| Formula | Functional | Energy from the start [eV] |
|---|---|---|
| Si: silicon with 1 C, 1 F and 1 H added, and 3 Si removed, in charge state −1, structure c1e976 | r2SCAN | -0.57 |
| HfO2: monoclinic HfO2 with 1 C, 1 N and 1 H added, and 1 O removed, structure eeee02 | PBEsol | -5.82 |
| Cu: the Cu(111) surface with 2 C and 3 O added, structure 61c202 | PBEsol | 1.68 |